DFT results

Task: estimate the mBJ result for Sn₂CSiO₈ (space group #5) (+2% (100) biaxial strain).
Answer: conduction-band effective mass 0.84 m0

Task: estimate the rVV10 result for Sn5Ge3O8 (space group P4mm) (P4mm order with 50% unlike pairs).
Answer: conduction-band effective mass 0.30 m0

Q: What does r²SCAN give for K₅LiS₃ (space group #189)?
A: The conduction-band effective mass is 0.39 m0.

Task: estimate the LDA result for CsTlCl3 (space group Fm-3m) (+2% uniaxial strain along [110]).
Answer: conduction-band effective mass 0.28 m0